Simulation summary

Within r2SCAN with semicore states, an O atom (bonded to 1 In and 3 Zn at 1.97 to 2.12 Å) in amorphous InGaZnO4 (cooled at 3 K/ps) (defect-free, quenched sample 1) (remark: such values missed their lab check; a learned potential made the glass) is found to have a ¹⁷O QCC (C_Q) of 2.67 MHz.